DFT results

At the r2SCAN+rVV10 level, monoclinic K3LaU2Se6 (C2/m, No. 12) shows a minimum U–Se interatomic distance of 2.97 Å, a minimum La–Se interatomic distance of 3.02 Å and a minimum K–Se interatomic distance of 3.28 Å.